amorphous Al2O3 with 7.2 OH per nm², MoO2Cl2 adsorbed on a full inhibitor layer of pivalic acid (bound by tBuCOOH + OH* → C5H9O2* + H2O; 3.6 per nm²), less one molecule per cell,, 1.11 nm² cell, gas at 10 Pa / transition-state theory on HSE06-D3(BJ)//r2SCAN+rVV10 (remark: not checked against measurements; one patch of a glass that a learned potential made; the slab has a lower form; with estimated vibrations) / log10 of the equilibrium fractional coverage by the intact molecule at 400 °C, ignoring reactions -5.0
RuO₄ on O/Ru(101̄5) at an O precoverage of 8.9 atoms/nm², slab area 1.35 × 10⁻¹⁴ cm² per cell / rev-vdW-DF2 (remark: the layer rearranges into a higher form than its reference, and a lower one may exist; the search may have missed a lower arrangement of the layer) / q_ads (Bader) -1.93 e / ΔΦ (after minus before adsorption) 0.00 eV / largest harmonic frequency of the adsorbed species 639 cm⁻¹
N5Ta4 in I4/m, Ag replacing N, energetically preferred inequivalent site, rich-limit μ set by the bulk elements or by vacancies forming spontaneously, secondary compounds excluded / r2SCAN meta-GGA (remark: not checked against measurements) / heat of solution of bulk silver at the Ta-rich limit 2.90 eV / heat of solution of bulk silver at the N-rich limit 4.46 eV
polar orthorhombic (Pca21) Hf0.5Zr0.5O2 with Sr on 3.12% of the cation sites and compensating vacancies on 1.56% of the O sites, stress-free, one quasi-random Zr16Hf15SrO63 cell, lowest unconstrained path found for polarization reversal in 32 formula units / DFT (PBEsol) (remark: not checked against measurements) / polarisation switching barrier 42.3 meV per formula unit
CH₂C(CH)CH₂ on Mo/N-terminated β-Mo₂N(001) / optB88-vdW//rev-vdW-DF2 (remark: the same calculation in rev-vdW-DF2 missed its lab check; the program warned about an electronic state) / E_form using CH₄ gas and H₂ gas as references 2.33 eV
Si-terminated tetragonal MoSi₂(112) with an adlayer of H atoms, slab area 1.24 × 10⁻¹⁴ cm² per cell / r2SCAN+rVV10//rev-vdW-DF2 (remark: not checked against measurements) / mean energy of formation per adsorbate from H₂(g) at 0.8 per nm² -0.63 eV / mean energy of formation per adsorbate from H₂(g) at 2.4 per nm² -0.54 eV / mean energy of formation per adsorbate from H₂(g) at 4.8 per nm² -0.44 eV / mean energy of formation per adsorbate from H₂(g) at 7.3 per nm² -0.41 eV / mean energy of formation per adsorbate from H₂(g) at 9.7 per nm² -0.41 eV / mean energy of formation per adsorbate from H₂(g) at 12.1 per nm² -0.31 eV
the reaction MoO2(acac)2* + H* → MoO2(acac)* + Hacac* on Mo(110), Hacac: acetylacetone (enol), acac: acetylacetonate / r2SCAN+rVV10//rev-vdW-DF2 (remark: the same calculation in rev-vdW-DF2 missed its lab check; the saddle is only one stage's, and another may be higher; DFT didn't follow the whole path) / Ea relative to separately adsorbed reactants 1.86 eV
monoclinic (P21/c) Hf0.5Zr0.5O2 with Gd on 12.5% of the cation sites and compensating vacancies on 3.12% of the O sites, stress-free, one quasi-random Hf14Zr14Gd4O62 cell / r2SCAN+rVV10 (remark: not checked against measurements) / shortest pseudocubic lattice parameter 5.165 angstrom / middle pseudocubic lattice parameter 5.231 angstrom / largest pseudocubic lattice parameter 5.315 angstrom
amorphous indium gallium oxide with an atomic In:Ga ratio of 1:5, In atom (neighbours O at 2.07, 2.10, 2.14 and 2.18 Å; nearest metal Ga at 2.90 Å; 3.94 Å from the defect) with the most spin in its sphere at an O vacancy holding one H (charge 0; as H on metal; the missing O was bonded to 1 In and 2 Ga; nearest metals Ga at 1.8 Å, In at 2.1 Å, Ga at 2.7 Å, Ga at 3.5 Å and Ga at 3.6 Å) / LAK on r2SCAN geometries (remark: not checked against measurements; a learned potential made the glass; it may ionize in a larger cell; the isotropic part lacks core polarization; this form is never the stable one in HSE06) / ¹¹⁵In hyperfine tensor average (Axx + Ayy + Azz)/3 5183 MHz / smallest-magnitude principal value of the ¹¹⁵In hyperfine tensor 5121 MHz / intermediate-magnitude principal value of the ¹¹⁵In hyperfine tensor 5133 MHz / ¹¹⁵In A-tensor principal value (largest by absolute value) 5294 MHz
SnPtCa in #62, structure optimized with r2SCAN, axes chosen so that c > a > b / r2SCAN + spin-orbit coupling / ρλ along the a axis at constant λ 32.7 ×10⁻¹⁶ Ω m² / b-axis ρ₀λ figure of merit in the constant-mean-free-path approximation 16.0 ×10⁻¹⁶ Ω m² / (ρ₀λ)_c, constant mean free path 20.7 ×10⁻¹⁶ Ω m² / ratio λ/⟨σ⟩ of mean free path to direction-averaged conductivity (constant λ) 21.2 ×10⁻¹⁶ Ω m²
low-density amorphous InGaZnO₄ (5.24 g/cm³), O atom (bonded to 1 In, 1 Ga and 1 Zn; 3.12 Å from the defect) at interstitial H (charge -1; as H on metal; nearest metals Ga at 1.6 Å, Ga at 2.5 Å, In at 2.7 Å, Ga at 3.2 Å and Ga at 3.8 Å) / r2SCAN meta-GGA (remark: such values missed their lab check; a learned potential made the glass; usually not the lowest form at this charge) / ¹⁷O quadrupole coupling constant (C_Q) 4.46 MHz / η (EFG) 0.17
gas-phase reaction MoCl2 → MoCl + Cl / a collision-limit estimate on ωB97M(2)//PBE0-D3(BJ) (remark: not checked against measurements) / common logarithm of an upper bound on the high-pressure-limit rate constant in s⁻¹ at 200 °C -27.1 / common logarithm of an upper bound on the high-pressure-limit rate constant in s⁻¹ at 300 °C -19.6 / common logarithm of an upper bound on the high-pressure-limit rate constant in s⁻¹ at 400 °C -14.4
gas-phase dissociative ionization e⁻ + MoO(OMe) → Mo(OMe) + O⁺ + 2 e⁻ / ωB97M-V//ωB97X-D3(BJ) (remark: not checked against measurements) / thermochemical reaction threshold ΔE(0 K) 20.39 eV
WCl5 adsorbed on hydroxylated hexagonal La2O3(0001), with 10.0 OH per nm², coverage 0.83 per nm², intact / HSE06-D3//r2SCAN+rVV10 (remark: not checked against measurements; one of several forms of this termination; the surface is metastable, as it has a lower form; a bond of the surface opens) / adsorption energy (negative if bound) -5.00 eV
self-trapped-hole peroxide state (q = +2) in a-In-Ga-Zn-O with In:Ga:Zn = 5:1:3, charge +2, as a peroxide ion, with O bonded to Zn at 2.11 Å, In at 2.29 Å, In at 2.40 Å, and O bonded to Zn at 1.92 Å, Zn at 1.99 Å / r2SCAN meta-GGA (remark: a learned potential made the glass; the holes would rather be in the valence band) / O–O bond length 1.503 angstrom / largest harmonic vibrational wavenumber with only the defect atoms free to move 821 cm⁻¹ / average net Bader charge on that O -0.71 e
gaseous [AlI3]2 / PBE0-D3(BJ) / smallest Al-I interatomic distance, central atom to ligand 2.467 angstrom / maximum Al-I distance between the central atom and its ligands 2.659 angstrom / q(Al) of the central atom, IAO 0.36 e / Q_Bader of the central Al 2.17 e / spacing between the two central atoms 3.505 angstrom